First-principles data

Compound & Symmetry & Functional & Result \\
\hline
monoclinic Na3Y(PO4)2 & C2/m & DFT (r2SCAN) & m*_DOS (electrons) 0.51 m₀; Nc at 300 K 9.2e+18 cm^-3; E_CB2 − E_CB1 0.68 eV; hole eff. mass 4.3 m₀; m*_DOS,h 8.7 m₀; VB effective density of states at 300 K 6.5e+20 cm^-3 \\
trigonal FrV2SbO8 & P-3 & DFT (r2SCAN) & m*_DOS (electrons) 6.1 m₀; Nc at 300 K 3.8e+20 cm^-3; E_CB2 − E_CB1 0.55 eV; hole eff. mass 8.7 m₀; m*_DOS,h 18 m₀; VB effective density of states at 300 K 1.9e+21 cm^-3 \\
monoclinic lead gallium fluoride PbGaF5 & C2/c & DFT (r2SCAN) & m*_DOS (electrons) 1.1 m₀; Nc at 300 K 2.9e+19 cm^-3; E_CB2 − E_CB1 0.52 eV; hole eff. mass 4.4 m₀; m*_DOS,h 7.0 m₀; VB effective density of states at 300 K 4.6e+20 cm^-3 \\
monoclinic MnPtSbO6 & Pc & r2SCAN+U & m*_DOS (electrons) 1.5 m₀; Nc at 300 K 4.4e+19 cm^-3; energy separation to the next conduction band of the same spin 0.33 eV; spin splitting between the conduction band edges 0.73 eV; hole eff. mass 3.1 m₀; m*_DOS,h 6.8 m₀ \\
triclinic C16H15N3S2 & P-1 & r2SCAN+rVV10 & m*_DOS (electrons) 3.9 m₀; Nc at 300 K 1.9e+20 cm^-3; E_CB2 − E_CB1 0.03 eV; hole eff. mass 5.9 m₀; m*_DOS,h 6.9 m₀; VB effective density of states at 300 K 4.5e+20 cm^-3 \\
orthorhombic niobium nickel selenide Nb2Ni3Se8 & Pbam & DFT (r2SCAN) & m*_DOS (electrons) 0.68 m₀; Nc at 300 K 1.4e+19 cm^-3; E_CB2 − E_CB1 0.08 eV; hole eff. mass 1.6 m₀; m*_DOS,h 3.4 m₀; VB effective density of states at 300 K 1.6e+20 cm^-3 \\
monoclinic silver ruthenium oxide Ag2Ru2O7 & C2/m & DFT (r2SCAN) & m*_DOS (electrons) 6.6 m₀; Nc at 300 K 4.3e+20 cm^-3; energy separation to the next conduction band of the same spin 0.01 eV; hole eff. mass 2.4 m₀; m*_DOS,h 5.5 m₀; VB effective density of states at 300 K 3.2e+20 cm^-3 \\
monoclinic MgFeGe2O6 & P21/c & r2SCAN+U & m*_DOS (electrons) 0.38 m₀; Nc at 300 K 6e+18 cm^-3; energy separation to the next conduction band of the same spin 1.47 eV; hole eff. mass 47 m₀; m*_DOS,h 17 m₀; VB effective density of states at 300 K 1.7e+21 cm^-3 \\
monoclinic PuSeF & P21/m & DFT (r2SCAN) & m*_DOS (electrons) 8.5 m₀; Nc at 300 K 6.2e+20 cm^-3; energy separation to the next conduction band of the same spin 0.25 eV; hole eff. mass 0.89 m₀; m*_DOS,h 1.6 m₀; VB effective density of states at 300 K 4.9e+19 cm^-3 \\
PbHg2UO6 & R-3 & DFT (r2SCAN) & m*_DOS (electrons) 21 m₀; Nc at 300 K 2.5e+21 cm^-3; E_CB2 − E_CB1 0.12 eV; hole eff. mass 2.1 m₀; m*_DOS,h 5.1 m₀; VB effective density of states at 300 K 2.9e+20 cm^-3 \\
brownmillerite Sr2ScGaO5 & - & DFT (r2SCAN) & m*_DOS (electrons) 0.48 m₀; Nc at 300 K 8.3e+18 cm^-3; E_CB2 − E_CB1 0.94 eV; hole eff. mass 1.0 m₀; m*_DOS,h 2.3 m₀; VB effective density of states at 300 K 8.7e+19 cm^-3 \\
orthorhombic rubidium mercury selenide Rb2Hg3Se4 & Ibam & r2SCAN+rVV10 & m*_DOS (electrons) 0.22 m₀; Nc at 300 K 2.7e+18 cm^-3; E_CB2 − E_CB1 0.75 eV; hole eff. mass 2.4 m₀; m*_DOS,h 5.8 m₀; VB effective density of states at 300 K 3.5e+20 cm^-3 \\
HgCd2SeS2 & Cmc21 & r2SCAN+rVV10 & m*_DOS (electrons) 0.097 m₀; Nc at 300 K 7.6e+17 cm^-3; E_CB2 − E_CB1 1.44 eV; hole eff. mass 1.0 m₀; m*_DOS,h 1.4 m₀; VB effective density of states at 300 K 4.2e+19 cm^-3 \\
CsP & P212121 & r2SCAN+rVV10 & m*_DOS (electrons) 0.86 m₀; Nc at 300 K 2e+19 cm^-3; E_CB2 − E_CB1 0.22 eV; hole eff. mass 0.88 m₀; m*_DOS,h 1.2 m₀; VB effective density of states at 300 K 3.1e+19 cm^-3 \\
SrTiV2O8 & P-3m1 & DFT (r2SCAN) & m*_DOS (electrons) 2.3 m₀; Nc at 300 K 8.6e+19 cm^-3; E_CB2 − E_CB1 0.00 eV; hole eff. mass 2.2 m₀; m*_DOS,h 4.0 m₀; VB effective density of states at 300 K 2e+20 cm^-3 \\
monoclinic potassium cobalt hafnium selenide KCoHfSe3 & P21/m & DFT (r2SCAN) & m*_DOS (electrons) 0.97 m₀; Nc at 300 K 2.4e+19 cm^-3; energy separation to the next conduction band of the same spin 0.24 eV; hole eff. mass 3.0 m₀; m*_DOS,h 7.3 m₀; VB effective density of states at 300 K 5e+20 cm^-3 \\
tetragonal strontium magnesium titanium oxide SrMg30TiO32 & P4/mmm & r2SCAN+U & m*_DOS (electrons) 0.26 m₀; Nc at 300 K 3.4e+18 cm^-3; energy separation to the next conduction band of the same spin 0.57 eV; spin splitting between the conduction band edges 0.04 eV; m*_DOS,h 20 m₀; VB effective density of states at 300 K 2.3e+21 cm^-3 \\
Tl2MnVF6 & Fm-3m & r2SCAN+U & m*_DOS (electrons) 0.77 m₀; Nc at 300 K 1.7e+19 cm^-3; energy separation to the next conduction band of the same spin 1.21 eV; spin splitting between the conduction band edges 0.03 eV; hole eff. mass 33 m₀; m*_DOS,h 32 m₀ \\
C10H8N6O4Tl2 & P21/c & r2SCAN+rVV10 & m*_DOS (electrons) 8.0 m₀; Nc at 300 K 5.7e+20 cm^-3; E_CB2 − E_CB1 0.00 eV; hole eff. mass 14 m₀; m*_DOS,h 15 m₀; VB effective density of states at 300 K 1.4e+21 cm^-3 \\
rhombohedral GdAlCO & R-3m & DFT (r2SCAN) & m*_DOS (electrons) 0.82 m₀; Nc at 300 K 1.9e+19 cm^-3; energy separation to the next conduction band of the same spin 0.00 eV; spin splitting between the conduction band edges 0.47 eV; hole eff. mass 0.53 m₀; m*_DOS,h 1.0 m₀ \\
LaNiBi & F-43m & DFT (r2SCAN) & m*_DOS (electrons) 3.1 m₀; Nc at 300 K 1.3e+20 cm^-3; E_CB2 − E_CB1 1.66 eV; hole eff. mass 0.36 m₀; m*_DOS,h 0.93 m₀; VB effective density of states at 300 K 2.3e+19 cm^-3 \\
orthorhombic lithium europium oxide LiEuO2 & Pnma & DFT (r2SCAN) & m*_DOS (electrons) 5.3 m₀; Nc at 300 K 3.1e+20 cm^-3; energy separation to the next conduction band of the same spin 0.00 eV; spin splitting between the conduction band edges 3.81 eV; hole eff. mass 2.1 m₀; m*_DOS,h 1.5 m₀ \\
monoclinic potassium molybdenum chloride K2MoCl6 & C2/m & r2SCAN+U+rVV10 & m*_DOS (electrons) 4.3 m₀; Nc at 300 K 2.2e+20 cm^-3; energy separation to the next conduction band of the same spin 1.18 eV; hole eff. mass 3.9 m₀; m*_DOS,h 3.4 m₀; VB effective density of states at 300 K 1.6e+20 cm^-3 \\
Dy3Ga5O12 & Ia-3d & DFT (r2SCAN) & m*_DOS (electrons) 0.33 m₀; Nc at 300 K 4.8e+18 cm^-3; E_CB2 − E_CB1 1.19 eV; hole eff. mass 5.5 m₀; m*_DOS,h 11 m₀; VB effective density of states at 300 K 9.5e+20 cm^-3 \\
AmTiO3Cl & C2/m & DFT (r2SCAN) & m*_DOS (electrons) 3.3 m₀; Nc at 300 K 1.5e+20 cm^-3; energy separation to the next conduction band of the same spin 0.05 eV; spin splitting between the conduction band edges 1.31 eV; hole eff. mass 7.5 m₀; m*_DOS,h 6.4 m₀ \\
rhombohedral potassium lithium actinium chloride KLi2AcCl6 & R3 & r2SCAN+rVV10 & m*_DOS (electrons) 0.70 m₀; Nc at 300 K 1.5e+19 cm^-3; E_CB2 − E_CB1 0.24 eV; hole eff. mass 2.5 m₀; m*_DOS,h 3.4 m₀; VB effective density of states at 300 K 1.6e+20 cm^-3 \\
orthorhombic KZnPO4 & Pna21 & DFT (r2SCAN) & m*_DOS (electrons) 0.50 m₀; Nc at 300 K 8.9e+18 cm^-3; E_CB2 − E_CB1 1.63 eV; hole eff. mass 12 m₀; m*_DOS,h 15 m₀; VB effective density of states at 300 K 1.5e+21 cm^-3 \\
monoclinic Nd(IO3)3 & P21/c & DFT (r2SCAN) & m*_DOS (electrons) 5.4 m₀; Nc at 300 K 3.1e+20 cm^-3; E_CB2 − E_CB1 0.00 eV; hole eff. mass 5.3 m₀; m*_DOS,h 4.5 m₀; VB effective density of states at 300 K 2.4e+20 cm^-3 \\
monoclinic strontium erbium fluoride SrErF5 & C2/c & DFT (r2SCAN) & m*_DOS (electrons) 0.70 m₀; Nc at 300 K 1.5e+19 cm^-3; E_CB2 − E_CB1 0.60 eV; hole eff. mass 4.1 m₀; m*_DOS,h 3.7 m₀; VB effective density of states at 300 K 1.8e+20 cm^-3 \\
monoclinic rubidium terbium erbium telluride Rb2TbErTe4 & P2/m & r2SCAN+rVV10 & m*_DOS (electrons) 1.1 m₀; Nc at 300 K 3e+19 cm^-3; E_CB2 − E_CB1 0.01 eV; hole eff. mass 0.51 m₀; m*_DOS,h 1.0 m₀; VB effective density of states at 300 K 2.7e+19 cm^-3 \\
trigonal lithium palladium aluminum fluoride LiPdAlF6 & P-31c & DFT (r2SCAN) & m*_DOS (electrons) 47 m₀; Nc at 300 K 8e+21 cm^-3; energy separation to the next conduction band of the same spin 0.00 eV; m*_DOS,h 48 m₀; VB effective density of states at 300 K 8.4e+21 cm^-3; energy separation to the next valence band of the same spin 0.00 eV \\
double perovskite NaSm2IrO6 & - & DFT (r2SCAN) & m*_DOS (electrons) 6.8 m₀; Nc at 300 K 4.5e+20 cm^-3; energy separation to the next conduction band of the same spin 0.00 eV; hole eff. mass 9.0 m₀; m*_DOS,h 15 m₀; VB effective density of states at 300 K 1.4e+21 cm^-3 \\